Simulation summary

Calculations on the (001) surface of Ti2NbAl9 (space group Immm) (11.5 Å film) with HSE06 hybrid DFT yield an electronic DOS in a window of about ±0.2 eV centered on the Fermi energy of 0.424 states/eV per atom.
With r²SCAN+SOC, we obtain for a (100)-oriented Rh2ScSi surface (space group I4/mmm) (film 8.2 angstroms in thickness) an electronic DOS in a window of about ±0.2 eV centered on the Fermi energy of 0.419 states/eV per atom.
With HSEsol, we obtain for a (100) slab of InScSr (around 7 Å in thickness, indices relative to the ordered structure's axes, outermost In exchanged for Al) an electronic DOS in a window of about ±0.2 eV centered on the Fermi energy of 0.656 states/eV per atom.
Calculations on a (010)-oriented N5Sc4Zr surface (space group Immm) (film 4.5 angstroms in thickness) with HSE06 hybrid DFT yield an electronic DOS in a window of about ±0.2 eV centered on the Fermi energy of 0.311 states/eV per atom.
With DFT (PBEsol), we obtain for a (111) slab of Pb3Th (around 11 angstroms thick, outermost lead swapped out for indium) an electronic DOS in a window of about ±0.2 eV centered on the Fermi energy of 0.750 states/eV per atom.
Calculations on a (100) slab of Cu3Se2Tl (around 14 angstroms thick, outermost selenium swapped out for tellurium) with DFT (PBEsol) yield an electronic DOS in a window of about ±0.2 eV centered on the Fermi energy of 0.221 states/eV per atom.
With r2SCAN meta-GGA, we obtain for a (100)-oriented La4Se3Sn surface (space group I4/mmm) (film 9.2 angstroms in thickness) (remark: doubtful) an electronic DOS in a window of about ±0.2 eV centered on the Fermi energy of 0.353 states/eV per atom.
With r²SCAN+rVV10, we obtain for a (100)-oriented CoCu3Ti4 surface (space group I4mm) (film 8.6 angstroms in thickness) an electronic DOS in a window of about ±0.2 eV centered on the Fermi energy of 0.792 states/eV per atom.
With r²SCAN+SOC, we obtain for a (100)-oriented GeSi3W2 surface (space group P21/m) (film 9.1 angstroms in thickness) an electronic DOS in a window of about ±0.2 eV centered on the Fermi energy of 0.413 states/eV per atom.
With optB88-vdW, we obtain for BaSrAg2Zn2 (space group P-3m1) an electronic DOS in a window of about ±0.2 eV centered on the Fermi energy of 0.601 states/eV per atom.
With r²SCAN+SOC, we obtain for a (100)-oriented Ge3LaRu surface (space group I4mm) (film 4.4 angstroms in thickness) an electronic DOS in a window of about ±0.2 eV centered on the Fermi energy of 0.511 states/eV per atom.
Calculations on a (110)-oriented AlSiY surface (space group I41md) (film 5.7 angstroms in thickness) with DFT (PBEsol) yield an electronic DOS in a window of about ±0.2 eV centered on the Fermi energy of 0.511 states/eV per atom.
With r2SCAN meta-GGA, we obtain for a (111)-oriented AuCu3-type Sn3Yb surface (film 8.0 angstroms in thickness) an electronic DOS in a window of about ±0.2 eV centered on the Fermi energy of 0.546 states/eV per atom.
With HSE06 hybrid DFT, we obtain for Al2LaY (space group P4/mmm) an electronic DOS in a window of about ±0.2 eV centered on the Fermi energy of 0.331 states/eV per atom and an average electron speed at the Fermi level of 5.853 10⁵ m/s.
With HSEsol+SOC, we obtain for a (110)-oriented Al5Ni2Pt2Ru surface (space group P4mm) (film 4.2 angstroms in thickness) an electronic DOS in a window of about ±0.2 eV centered on the Fermi energy of 0.385 states/eV per atom.
Calculations on a (110)-oriented BaGaPd surface (space group P213) (film 9.6 angstroms in thickness) with vdW-DF3-opt2 yield an electronic DOS in a window of about ±0.2 eV centered on the Fermi energy of 0.660 states/eV per atom.
Calculations on AlRh2Ta (space group I4/mmm) with HSEsol yield an electronic DOS in a window of about ±0.2 eV centered on the Fermi energy of 0.159 states/eV per atom and an average electron speed at the Fermi level of 4.828 10⁵ m/s.
With DFT-LDA, we obtain for a (110) slab of Al2InNi3 (around 8 Å in thickness, indices relative to the ordered structure's axes, outermost Al exchanged for Ga) an electronic DOS in a window of about ±0.2 eV centered on the Fermi energy of 0.519 states/eV per atom.
With r2SCAN meta-GGA, we obtain for the (10-11) surface of BaGa2Ge2 (space group P-3m1) (10.0 Å film) an electronic DOS in a window of about ±0.2 eV centered on the Fermi energy of 0.102 states/eV per atom.
With DFT (PBEsol), we obtain for the (001) surface of MgLa3Al (space group Cmcm) (5.4 Å film) an electronic DOS in a window of about ±0.2 eV centered on the Fermi energy of 1.148 states/eV per atom.
With r²SCAN+SOC, we obtain for Pd3Te2 (space group Cmcm) an electronic DOS in a window of about ±0.2 eV centered on the Fermi energy of 0.585 states/eV per atom.
Calculations on a (101)-oriented Fe8Si surface (space group I4/mmm) (film 9.3 angstroms in thickness) with DFT (PBEsol) yield an electronic DOS in a window of about ±0.2 eV centered on the Fermi energy of 1.027 states/eV per atom, a spin polarization P close to the Fermi level of -22.65 % and a maximum atom-resolved spin moment of 2.706 μ_B.
With r2SCAN meta-GGA, we obtain for a (111)-oriented Fe3Sn surface (space group Pm-3m) (film 6.5 angstroms in thickness) an electronic DOS in a window of about ±0.2 eV centered on the Fermi energy of 0.867 states/eV per atom, a spin polarization P close to the Fermi level of -47.31 % and a maximum atom-resolved spin moment of 2.881 μ_B.
With r²SCAN+SOC, we obtain for a (100)-oriented AsCuGeZr surface (space group P4/nmm) (film 9.2 angstroms in thickness) an electronic DOS in a window of about ±0.2 eV centered on the Fermi energy of 0.380 states/eV per atom.
Calculations on the (100) surface of Ti3MoIr2 (space group Cmmm) (10.9 Å film) with r2SCAN meta-GGA yield an electronic DOS in a window of about ±0.2 eV centered on the Fermi energy of 0.648 states/eV per atom.
Calculations on a (001) slab of GeS2Sc3 (≈11-Å-thick layer, film plane {110} in the underlying cubic frame, outermost Sc exchanged for Al) with HSE06 hybrid DFT yield an electronic DOS in a window of about ±0.2 eV centered on the Fermi energy of 0.322 states/eV per atom.
Calculations on a (11-20)-oriented FeNiPdPt surface (space group R3m) (film 5.3 angstroms in thickness) with HSE06 hybrid DFT yield an electronic DOS in a window of about ±0.2 eV centered on the Fermi energy of 0.290 states/eV per atom, a spin polarization P close to the Fermi level of -37.78 % and a maximum atom-resolved spin moment of 3.443 μ_B.
With AM05, we obtain for a (110)-oriented CoHfInNi surface (space group F-43m) (film 8.7 angstroms in thickness) an electronic DOS in a window of about ±0.2 eV centered on the Fermi energy of 0.811 states/eV per atom and a maximum atom-resolved spin moment of 0.001 μ_B.
With r2SCAN meta-GGA, we obtain for a (100)-oriented Co2NiPd surface (space group I-4m2) (film 5.4 angstroms in thickness) an electronic DOS in a window of about ±0.2 eV centered on the Fermi energy of 0.895 states/eV per atom, a spin polarization P close to the Fermi level of -68.15 % and a maximum atom-resolved spin moment of 2.153 μ_B.
With HISS, we obtain for a (001)-oriented CdZr surface (space group P4/nmm) (film 8.9 angstroms in thickness) an electronic DOS in a window of about ±0.2 eV centered on the Fermi energy of 1.232 states/eV per atom.
Calculations on Mg3Ru (space group I4/mmm) with HSE06 hybrid DFT yield an electronic DOS in a window of about ±0.2 eV centered on the Fermi energy of 0.450 states/eV per atom.
Calculations on a (100)-oriented Ge2MnSc2 surface (space group P4/mbm) (film 6.5 angstroms in thickness) with r2SCAN meta-GGA (remark: not the ground state) yield an electronic DOS in a window of about ±0.2 eV centered on the Fermi energy of 0.655 states/eV per atom and a maximum atom-resolved spin moment of 4.207 μ_B.